First-principles data

According to r²SCAN + transition-state theory with a kT/h prefactor, O-vacancy defect near the interface of an amorphous SiO2 film on amorphous InGaZnO4 (model #2) (1.8 Å into the amorphous SiO2 from interface 1, total charge 0, reaction: Si-Si + a free H atom → Si• + H-Si, or a bridge of H) (remark: one path at one site in one model; may include a change elsewhere in the stack; not checked against measurements) has a log10 of the ZPE-corrected reverse rate constant in s⁻¹ at 125 °C of -17.7 and a log10 of the ZPE-corrected reverse rate constant in s⁻¹ at 400 °C of -4.9.
At the a mean-field microkinetic model on RPBE//rev-vdW-DF2 (worse than guessing on published processes) level, thermal NiSi2 ALD on Si-terminated NiSi2(111) with the amidinate precursor Ni(Me-amd)2 followed in turn by the co-reactants SiHCl3 and H2 (doses: 10 Pa for 2 s then 100 Pa for 10 s then 100 Pa for 10 s, with 5 s purges, Me-amd: N,N'-dimethylacetamidinate) (remark: this model missed its lab check; growth from the precursor alone may be false; the precursor already loosens a ligand as it lands; the model has no sink for the precursor's carbon, so any that stays limits growth; saturation is unsure, as dense layers rebuild the surface; no growth of NiSi2, with solid C favoured; that may be false, as this functional puts deposition too far uphill; not yet steady) shows a net growth per cycle (GPC) of Ni at 200 °C of 0.0067 atoms/nm², a net growth per cycle (GPC) of Si at 200 °C of 0.0058 atoms/nm², a net growth per cycle (GPC) of Ni at 300 °C of 0.050 atoms/nm² and a net growth per cycle (GPC) of Si at 300 °C of 0.00 atoms/nm².
According to B2GP-PLYP-D3(BJ)//ωB97X-D3(BJ), the dissociation of Al(GeH3)Cl2 into Al(GeH3)Cl and Cl in the gas phase (remark: not checked against measurements) has a bond dissociation energy at 0 K of 4.92 eV.
At the HSE06 on r²SCAN geometries level, a Zn atom (bonded to 4 O; 3.54 Å from the defect) at interstitial H (charge +1; as a hydroxyl; nearest metals Zn at 2.3 Å, Ga at 2.4 Å, Ga at 2.8 Å, Zn at 3.0 Å and Zn at 3.1 Å) in amorphous ternary oxide containing gallium and zinc in a mole ratio of 1 to 2 (remark: such values missed their lab check; a learned potential made the glass; includes a lasting rearrangement of the glass) shows a ⁶⁷Zn quadrupole coupling constant (C_Q) of -5.1 MHz.
At the optB88-vdW on rev-vdW-DF2 geometries level, an ordered monolayer of the carboxylic acid C13H10O2 (R-COOH → RCOO* + ½ H2, R = biphenyl-4-yl) on bare TiN(100) (3.2 molecules per nm², 2 per cell) (remark: not checked against measurements) shows a reaction energy per molecule relative to the uncoated surface and gas-phase molecules (negative = favorable) of -3.21 eV.
At the rev-vdW-DF2 level, Ta_6 adsorbed on a 2D h-BN monolayer (without surface reaction) (remark: the same calculation in r2SCAN+rVV10 missed its lab check) shows an energy of the heaped or upright form less the flat-lying form of -2.11 eV.
At the transition-state theory on rev-vdW-DF2//r²SCAN+rVV10 level, the reaction P(SiH3)3(g) + Cl* → P(SiH3)2* + SiH3Cl(g) (exchange with a surface group; the two bonds swap partners) at a surface Si atom on Cl-covered Si(111) (1.15 nm² cell) (remark: not checked against measurements) shows a log10(k/s⁻¹) from the adsorbed state at 800 °C of -4.9 and a log10(k/s⁻¹) from the adsorbed state at 1000 °C of -2.8.
At the r²SCAN+rVV10 level, polar o-Hf0.5Zr0.5O2 with 6.25% of the cations replaced by Gd and 1.56% of the O sites left vacant as compensation ((001) thin film, in-plane biaxial strain -3%, one Hf15Zr15Gd2O63 quasirandom supercell, homogeneous ferroelectric switching along the Pbcm path in which O²⁻ penetrates the cation planes) shows a mean displacement of the anion sublattice relative to the cation sublattice of 0.687 Å and an anion effective charge Z_eff averaged over its displacement of -1.94 e.
According to LAK, the Al_Hf defect in a Mo(110)/monoclinic HfO2(010)/Mo(110) capacitor (O excess of 5.6 nm⁻²) (in the m-HfO2 dielectric, 5.4 Å from the terminating plane of the electrode at interface 1, first shell of 7 O, density per area 9.4×10¹³ cm⁻²) (remark: one site in one model) has a charge state at the electrode Fermi level of -1 e, a ΔN_Bader of the electrode due to the defect (positive for electrons gained) of -0.39 and a charge state of the Al atom by Bader charge partitioning of 2.60 e.
According to scalar-relativistic r²SCAN, the Mg–Zn pair (neutral atoms, isolated) (lowest-energy state found, zero impact parameter, as a function of c.m. collision energy) (remark: not checked against measurements) has a distance of closest approach at 1000 eV of 0.4457 Å and a distance of closest approach at 3000 eV of 0.2945 Å.
At the HISS level, a Cl_C center in 4H-silicon carbide (hexagonal C site, spin moment 1 μB in charge state +2 and 0 μB in charge state +1) (remark: the spin is unsure; other motions may carry the capture; such barriers missed their lab check, and real ones can be far lower) shows a Marcus-theory energy barrier to electron capture, initial charge +2 of 0.18 eV.
At the BEEF-vdW on rescaled rev-vdW-DF2 geometries level, In_Cu in Cu(111) (site depth 4.1 Å) (remark: the same calculation in rev-vdW-DF2 missed its lab check on pure metals) shows a substitution energy of In for Cu (In referenced to gas-phase InH3 minus 3/2 H2, Cu to solid Cu) of -1.60 eV.
At the hybrid DFT (HSE06) level, a regular O atom near the interface between a-Al2O3 and the bixbyite-structure In2O3(001) beneath it (1.9 Å into the amorphous Al2O3 from interface 1, total charge +1, reaction: O-H → H on another O, sought towards the channel's middle) (remark: one path at one site in one model; the products have a lower arrangement; not checked against measurements) shows a reverse barrier of 0.47 eV.
According to DFT (r2SCAN), monoclinic hafnia [P21/c] (O site, CN = 4) has a dNN(O–Hf) of 2.13 Å, a spring constant for stretching between oxygen and the closest hafnium atom of 4.0 eV/Å², a separation of oxygen from its 2nd nearest neighbouring hafnium atom of 2.15 Å, a bond-stretching force constant between oxygen and its 2nd closest hafnium atom of 3.6 eV/Å², a 3rd shortest O–Hf interatomic distance of 2.22 Å and a spring constant for stretching between oxygen and the 3rd closest hafnium atom of 0.2 eV/Å².
According to DFT (r2SCAN), an O atom (bonded to 2 In and 1 Ga; 2.34 Å from the defect) at interstitial H (charge +1; as a hydroxyl; nearest metals In at 2.5 Å, In at 2.6 Å, In at 2.7 Å, Zn at 2.9 Å and Ga at 3.2 Å) in amorphous InGaZnO4 of low density (4.75 g/cm³) (remark: not checked against measurements; a learned potential made the glass; without the cell's charged background, about 0.2 eV higher per unit of positive charge; with the core hole its sign may differ) has an initial-state O 1s core-level binding energy shift relative to the O average in the defect-free film of 0.14 eV and an initial-state O 1s core-level binding energy shift relative to the same atom in the defect-free structure of 0.20 eV.
At the transition-state theory on rev-vdW-DF2//r²SCAN+rVV10 (no better than guessing on published processes) level, the initial uptake of Mo(CO)6 after the inhibitor pyrrole (100 Pa; a full layer wherever it stays) on bare Mo(110) versus amorphous SiO2 with 4.1 OH per nm² (precursor at 10 Pa) (remark: this method missed its lab check on sticking probabilities; first steps on ideal surfaces, not a film's selectivity; one patch of a glass that a learned potential made; the slab has a lower form; this approach missed its lab check on selectivity; uptake on Mo(110) may be too low; uptake on SiO2 is rough) shows a lg of the substrate-to-substrate uptake rate ratio, Mo(110) divided by SiO2, T = 150 °C of -2.1, a lg of the substrate-to-substrate uptake rate ratio, Mo(110) divided by SiO2, T = 250 °C of -2.3 and a lg of the substrate-to-substrate uptake rate ratio, Mo(110) divided by SiO2, T = 350 °C of -2.4.
According to PW6B95-D3(BJ)//ωB97X-D3(BJ), the formation of Zn(CH3CH)(C2H5) and H2O from Zn(C2H5)2 and OH via gas-phase abstraction (remark: the same calculation in ωB97M-V missed its lab check on activation energies) has a 298 K activation enthalpy for the doublet channel measured from the separated-reactant asymptote of -53.3 kJ mol⁻¹.
According to r²SCAN+rVV10//rev-vdW-DF2, the reaction CHCHCHCH* → CHCHCCH* + H* on Si-terminated hexagonal MoSi2(10-11) (remark: the same calculation in rev-vdW-DF2 missed its lab check) has a forward barrier Ea,fwd, referenced to the adsorbed reactant of 0.81 eV.
According to RPBE, a single Mo adatom on Mo(110) under 1.5% of biaxial compression (remark: the same calculation in r2SCAN+rVV10 missed its lab check on metal adatoms) has a ΔE_ads from the free atom (negative = exothermic) of -4.640 eV.
At the harmonic transition-state theory on rev-vdW-DF2 level, the dissociation of adsorbed CH3CHC into adsorbed CH2CHC and H on Ni(111) (remark: this method missed its lab check on barriers) shows a base-10 logarithm of the forward reaction rate constant in s⁻¹ at 200 °C of 5.6, a base-10 logarithm of the forward reaction rate constant in s⁻¹ at 300 °C of 6.8, a base-10 logarithm of the forward reaction rate constant in s⁻¹ at 400 °C of 7.7 and a log10 of the site-normalized backward rate constant in s⁻¹ at unit coverages, 300 °C of 7.6.
According to unimolecular rate theory on r²SCAN-D4//PBE0-D3(BJ), gaseous Ru(EtCp)2 (10 Pa mixed with 100 Pa of N2) (remark: the same calculation in ωB97M-V missed its lab check on main-group rates) has a log10 of an upper bound on the summed rates of all one-step unimolecular decomposition channels in s⁻¹ at 100 °C of -22.2, a log10 of an upper bound on the summed rates of all one-step unimolecular decomposition channels in s⁻¹ at 200 °C of -13.3, a log10 of an upper bound on the summed rates of all one-step unimolecular decomposition channels in s⁻¹ at 300 °C of -7.5, a log10 of an upper bound on the summed rates of all one-step unimolecular decomposition channels in s⁻¹ at 400 °C of -3.5 and a lower bound on the temperature at which the total one-step unimolecular decomposition rate reaches 0.01 s⁻¹ of 445 °C.
At the rev-vdW-DF2 level, S on Hf's site in free-standing monolayer 1T-HfS2 (remark: one charge is never the lowest in HSE06 (negative U); such values missed their lab check) shows an E(0/-) - E_VBM of 1.33 eV, an E_CBM - E(0/-) of -0.10 eV, a (0/-1) transition level referenced to vacuum of -5.19 eV, an E(-/2-) - E_VBM of 1.33 eV, an E_CBM - E(-/2-) of -0.10 eV and a (-1/-2) transition level referenced to vacuum of -5.19 eV.
At the r²SCAN+rVV10 level, the reaction [C4H7O]* + Hf(MeCp)2Me(OMe) → Me* + [C4H7O]Hf(MeCp)2(OMe)* (Hf(MeCp)2Me(OMe) = methoxo(methyl)bis(methylcyclopentadienyl)hafnium) at a full inhibitor layer of butanal (bound by butanal → C4H7O* + ½ H2; 3.8 per nm²), less one molecule per cell, on pristine Ru(0001) (1.57 nm² periodic slab model) (remark: not checked against measurements) shows an energy of the adsorbed products relative to the separated reactants of -1.63 eV.
According to scalar-relativistic LDA, an isolated pair of neutral Cl and V atoms (lowest electronic state found, relative to the separate atoms) (remark: not checked against measurements) has a pair potential V(r) at r = 0.2 Å of 7550.6 eV, a pair potential V(r) at r = 0.25 Å of 4837.9 eV, a pair potential V(r) at r = 0.3 Å of 3181.2 eV, a pair potential V(r) at r = 0.35 Å of 2167.3 eV, a pair potential V(r) at r = 0.4 Å of 1532.5 eV and a pair potential V(r) at r = 0.45 Å of 1109.5 eV.
According to r²SCAN-D4//PBE0-D3(BJ), the gas-phase reaction Ga(mmp) → Ga + mmp (mmp: 1-methoxy-2-methyl-2-propoxo) (remark: not checked against measurements) has a bond dissociation enthalpy at 298 K of 403.4 kJ mol⁻¹.
At the rev-vdW-DF2 level, W(110) with adsorbed W(C2H4)Br shows a length of the C–C bond in the adsorbed state of 1.53 Å.
According to DD-RSH-CAM, interstitial Mo in ScAl7N8 [Cm] (an ordered alloy) (remark: a lower state may be missing; this method missed its lab check on levels) has a zero-phonon energy for hole capture at a centre of charge +1 of 3.31 eV, a relaxation energy for hole capture in charge state +1 of 0.67 eV, a mean energy of the phonons coupled to hole capture by a centre of charge +1 of 83 meV, a lower bound on the electron–phonon coupling strength (Huang–Rhys S) for hole capture at defect charge +1 of 8.1, a crossing-point barrier for nonradiative multiphonon hole capture by the center in charge state +1 of 2.59 eV and a peak emission energy Eem for hole capture at charge +1 (if radiative) of 2.64 eV.
At the ωB97M(2)//PBE0-D3(BJ) level, the gas-phase reaction AsH2(NiPr2) → AsH2(NHiPr) + propene (remark: not checked against measurements) shows a ΔH‡ (298 K), one step of 267.4 kJ mol⁻¹.
According to LAK on r²SCAN geometries, an H atom (neighbours Ga at 1.65 Å (which has 3 O), Ga at 1.85 Å (3 O); nearest O at 2.70 and 2.74 Å) at an O vacancy holding one H (charge +1; as H on metal; the missing O was bonded to 3 Ga; nearest metals Ga at 1.7 Å, Ga at 2.0 Å, Ga at 2.2 Å, Ga at 3.5 Å and Ga at 3.5 Å) in a-In–Ga–Zn–O with cation ratio In:Ga:Zn = 1:3:2 (remark: such values missed their lab check, which had only other elements; a learned potential made the glass) has a ²H quadrupolar coupling constant (C_Q) of 0.064 MHz and a η (EFG) of 0.42.
According to r²SCAN+rVV10, an isolated slab with 5 metal-atom layers built from bulk ferroelectric Pca21 ZrO2 in the (111) orientation (polar axis ∥ c, 1×2 cell (92 Å²), OH⁻ adsorption on the (+) face and H⁺ adsorption on the (−) face, 3 each per cell) (remark: not checked against measurements) has a ⟨dM–O⟩ for μ_2-O at the negative polar surface of 2.01 Å, an avg. O Bader charge (bound to 2 cations, negative polar face) of -1.28 e, a ⟨dM–O⟩ for μ_3-O at the negative polar surface of 2.16 Å, an avg. O Bader charge (bound to 3 cations, negative polar face) of -1.34 e, a ⟨dM–O⟩ for μ_4-O at the negative polar surface of 2.19 Å and an avg. O Bader charge (bound to 4 cations, negative polar face) of -1.34 e.
According to rev-vdW-DF2//r²SCAN+rVV10, the reaction HF(g) → F(surface) + 1/2 H2(g) on F-adsorbed NiSi(010) (14.2 atoms/nm² on the bare surface, Pnma setting with b shortest) (in-plane supercell area: 1.13 nm2) (remark: not checked against measurements; a rebuilt layer, which a real surface needn't reach; the starting surface has a lower form) has an integral reaction energy at this coverage, averaged from zero coverage of -1.23 eV.
At the rev-vdW-DF2 level, the reaction Al(C2H5)3Cl* + TiCl3* → Al(C2H5)2Cl* + Ti(C2H5)Cl3* on the Al-terminated Al3Ti(110) surface (remark: this method puts whole depositions too far uphill) shows a reaction energy at infinite separation of the adsorbed species of -0.67 eV.